First-principles data

| Crystal | System | Method | Remark | Result |
|---|---|---|---|---|
| a free-standing (001) film of 6 cation layers cut from monoclinic (P21/c) ZrO2 | bare | r2SCAN+rVV10 | not checked against measurements; the k-mesh can miss a band edge | electron affinity (from the bulk band edge, mean of both faces) 3.47 eV |
| slab model of the orthorhombic Pca21 HfO2 (011) surface (free-standing, 4 cation layers) | polarization along c, 1 F⁻ adsorbed on the positive surface and 1 O replaced by F on the negative surface per 37 Å² cell | HSE06 on r2SCAN+rVV10 geometries | not checked against measurements; the k-mesh can miss a band edge | electron affinity (from the bulk band edge, polarization's positive face) 3.28 eV; electron affinity (from the bulk band edge, polarization's negative face) 1.28 eV |
| m-Hf0.5Zr0.5O2 (100) slab in vacuum (P21/c, 6 cation layers) | alternately stacked Hf and Zr planes, 2 F replacing one O at a coverage of 1 substitution(s) per 27 Å² cell on each face | one-shot HSE06 on r2SCAN+rVV10 orbitals and geometries | not checked against measurements; the k-mesh can miss a band edge | electron affinity (from the bulk band edge, face with the higher vacuum level) 4.38 eV; electron affinity (from the bulk band edge, face with the lower vacuum level) 4.27 eV |